Computed values

Formula; System; Theory; Remark; O 1s binding energy shift in the initial-state approximation, relative to the O mean in the pristine film [eV]; O 1s BE shift (initial state only, same atom, defective minus pristine) [eV]
amorphous multicomponent oxide with In, Ga and Zn cations in a mole ratio of 2:1:3; "O atom (bonded to 2 In and 2 Zn; to 3 In and 1 Zn without the defect; 2.03 Å from the defect) at an O vacancy (charge +2; the missing O was bonded to 1 In and 3 Zn; nearest metals Zn at 1.9 Å, Zn at 2.1 Å, In at 2.5 Å, Zn at 2.6 Å and Zn at 3.1 Å)"; r²SCAN; "not checked against measurements; a learned potential made the glass; without the cell's charged background, about 0.2 eV higher per unit of positive charge; with the core hole its sign may differ"; 0.23; 0.27
a-InGaO (In:Ga = 3:1); "O atom (bonded to 2 In and 1 Ga; 2.87 Å from the defect) at interstitial H (charge -1; as H on metal; nearest metals Ga at 1.6 Å, In at 2.4 Å, In at 3.1 Å, In at 3.3 Å and Ga at 3.6 Å)"; r²SCAN; "not checked against measurements; a learned potential made the glass; usually not the lowest form at this charge; includes a lasting rearrangement of the glass; without the cell's charged background, about 0.2 eV higher per unit of positive charge; with the core hole its sign may differ"; 0.13; -0.08
amorphous In-Zn oxide (In:Zn = 1:2); "O atom (bonded to 1 In and 3 Zn; 3.32 Å from the defect) at an O vacancy holding two H (charge +2; as one H on metal and a hydroxyl; the missing O was bonded to 2 In and 2 Zn; nearest metals Zn at 1.9 Å, In at 2.4 Å, Zn at 2.7 Å, In at 2.7 Å and Zn at 3.1 Å)"; r²SCAN; "not checked against measurements; a learned potential made the glass; without the cell's charged background, about 0.2 eV higher per unit of positive charge; with the core hole its sign may differ"; -0.01; -0.02
a-InGaO (In:Ga = 1:5); "O atom (bonded to 3 Ga; 3.32 Å from the defect) at an O vacancy (charge 0; the missing O was bonded to 2 In and 2 Ga; nearest metals Ga at 1.0 Å, Ga at 2.2 Å, In at 2.2 Å, In at 2.8 Å and Ga at 3.2 Å)"; r²SCAN; "not checked against measurements; a learned potential made the glass; with the core hole its sign may differ"; 0.10; -0.34
non-crystalline In2O3; "O atom (bonded to 4 In; 3.26 Å from the defect) at an O vacancy (charge +2; the missing O was bonded to 3 In; nearest metals In at 2.1 Å, In at 2.2 Å, In at 2.5 Å, In at 3.4 Å and In at 3.8 Å)"; r²SCAN; "not checked against measurements; a learned potential made the glass; without the cell's charged background, about 0.2 eV higher per unit of positive charge; with the core hole its sign may differ"; -0.34; 0.10
a-InGaO (In:Ga = 1:1); "O atom (bonded to 3 In and 1 Ga; 3.45 Å from the defect) at an O vacancy (charge +2; the missing O was bonded to 2 In and 1 Ga; nearest metals In at 1.9 Å, In at 2.3 Å, Ga at 2.6 Å, Ga at 3.1 Å and In at 3.2 Å)"; r²SCAN; "not checked against measurements; a learned potential made the glass; without the cell's charged background, about 0.2 eV higher per unit of positive charge; with the core hole its sign may differ"; 0.34; 0.02
amorphous In-Ga-Zn oxide (In:Ga:Zn = 2:1:2); "O atom (bonded to 3 In and 1 Zn; 3.36 Å from the defect) at an O vacancy with one H 2.2 Å away (charge -1; as H on metal; the missing O was bonded to 2 In and 1 Zn; the metals nearest to the vacant site are Zn at 1.7 Å, In at 2.0 Å, In at 2.4 Å, Zn at 2.9 Å and Ga at 3.5 Å)"; r²SCAN; "not checked against measurements; a learned potential made the glass; metals trap two of the electrons, and in HSE06 such forms are almost never as stable as charge +1; without the cell's charged background, about 0.2 eV higher per unit of positive charge; with the core hole its sign may differ"; 0.00; -0.16
amorphous multicomponent oxide with In, Ga and Zn cations in a mole ratio of 2:3:1; "O atom (bonded to 2 Ga and 1 Zn; 2.83 Å from the defect) at an O vacancy holding one H (charge +1; as H on metal; the missing O was bonded to 1 In and 2 Ga; nearest metals Ga at 1.8 Å, In at 1.9 Å, Ga at 2.8 Å, Ga at 3.3 Å and Ga at 3.4 Å)"; r²SCAN; "not checked against measurements; a learned potential made the glass; without the cell's charged background, about 0.2 eV higher per unit of positive charge; with the core hole its sign may differ"; 0.44; 0.14
amorphous multicomponent oxide with In, Ga and Zn cations in a mole ratio of 3:2:1; "O atom (bonded to 3 In and 1 Ga; 3.52 Å from the defect) at an O vacancy (charge 0; the missing O was bonded to 3 In; nearest metals In at 1.9 Å, In at 1.9 Å, In at 2.5 Å, In at 3.0 Å and Ga at 3.4 Å)"; r²SCAN; "not checked against measurements; a learned potential made the glass; with the core hole its sign may differ"; 0.01; -0.09
amorphous In-Zn oxide (In:Zn = 1:5); "O atom (bonded to 4 Zn; 3.36 Å from the defect) at an O vacancy (charge +2; the missing O was bonded to 1 In and 3 Zn; nearest metals Zn at 2.4 Å, Zn at 2.5 Å, Zn at 2.7 Å, Zn at 3.1 Å and In at 3.1 Å)"; r²SCAN; "not checked against measurements; a learned potential made the glass; includes a lasting rearrangement of the glass; without the cell's charged background, about 0.2 eV higher per unit of positive charge; with the core hole its sign may differ"; 0.94; 0.40
a-InGaO (In:Ga = 2:1); "O atom (bonded to 4 In and 1 Ga; 2.94 Å from the defect) at interstitial H (charge -1; as H on metal; nearest metals Ga at 1.6 Å, In at 2.1 Å, In at 2.6 Å, In at 3.2 Å and In at 3.5 Å)"; r²SCAN; "not checked against measurements; a learned potential made the glass; usually not the lowest form at this charge; without the cell's charged background, about 0.2 eV higher per unit of positive charge; with the core hole its sign may differ"; -0.34; 0.09
a-GaZnO (Ga:Zn = 1:5); "O atom (bonded to 4 Zn; 3.91 Å from the defect) at interstitial H (charge +1; as a hydroxyl; nearest metals Zn at 2.5 Å, Zn at 2.5 Å, Ga at 2.7 Å, Zn at 2.9 Å and Zn at 3.3 Å)"; r²SCAN; "not checked against measurements; a learned potential made the glass; without the cell's charged background, about 0.2 eV higher per unit of positive charge; with the core hole its sign may differ"; -0.49; 0.00